DFT results

[SCAN] KGaPbS4 (I-4, no. 82), lattice fixed to that of KGaSnS4: direction-averaged hole mass mh (harmonic mean) = 1.516 m₀
[WC] ScGaO3 (P6_3/mmc, no. 194), lattice fixed to that of ScInO3: electron effective mass = 0.23 m₀
[SG4] ilmenite-type ZnSiO3, (10-10) biaxial strain, ε = +2%: direction-averaged hole mass mh (harmonic mean) = 1.638 m₀
[PET-OMat-S (machine-learned potential)] Zr8Co4SnSb3 (Cm, no. 8): G_VRH = 54.47 GPa, Young's modulus (Voigt–Reuss–Hill average) = 140.7 GPa, Poisson's ratio νH in the Hill approximation = 0.291, longitudinal acoustic velocity (polycrystalline average) = 4.950 km/s, shear sound speed (polycrystalline) = 2.687 km/s, Debye temperature from elastic constants = 329.2 K
[TASK] hexagonal LiO, under uniaxial strain of +1.5% in the [1-100] direction: energy at which optical absorption first reaches 10 per micrometre = 5.792 eV, R at 589 nm = 5.304 %, real refractive index (589 nm) = 1.598, extinction coefficient k at 589 nm = 0.000, real refractive index (193 nm) = 1.796, extinction coefficient k at 193 nm = 0.638
[r2SCAN] VWMn4 (P-3m1), on the lattice of NbWMn4: incompressibility = 232 GPa
[EV93] Mg5SnSTeSe4 (Cm, no. 8): calculated minimum direct energy gap = 1.770 eV
[N12] UPS (I4/mmm, no. 139): density of states within about 0.2 eV of the Fermi energy = 1.496 states/eV per atom, spin polarisation near the Fermi level = 65.94 %, maximum atom-resolved spin moment = 1.776 μ_B; vs experiment: UPS (ZrSiS type, P4/nmm): ordered moment = 1.6 μB (for U)
[r2SCAN] Ti5MoRh4 (P4/mmm, no. 123): a-axis lattice constant = 3.131 angstrom, unit cell dimension c = 15.22 angstrom, crystallographic density Dx = 8.310 g/cc, mean distance to the closest neighbouring atom = 2.659 angstrom
[HSE06] U3ReO12 (Im-3m), +0.75% biaxial strain in the (110) plane: magnetic moment per atom = 0.1 μ_B/atom
[PET-OMAD-S (machine-learned potential)] GeGa2S4 (I-4m2, no. 119): enthalpy of formation = -0.4 eV/atom
[PET-MAD-S 1.6 (machine-learned potential)] Ca2AlGaN2 (I-4m2, no. 119): mean atomic volume = 16 Å^3/atom
[optB86b-vdW] Ag2CoAu9 (C2/m, no. 12): density of states within about 0.4 eV of the Fermi energy = 0.522 states/eV per atom, spin polarisation near the Fermi level = -45.13 %, maximum atom-resolved spin moment = 1.759 μ_B
[r2SCAN] In5BAs6 (Pm, no. 6), (001) biaxial strain, ε = -1%: mean atomic volume = 25 Å^3/atom
[rVV10] C10H10Br6IN2P (C2/m, no. 12): enthalpy of formation = -0.2 eV/atom
[BEEF-vdW] MgCd2Zn4Te7 (R3m, no. 160), (0001) biaxial strain, ε = +1.5%: calculated minimum direct energy gap = 0.864 eV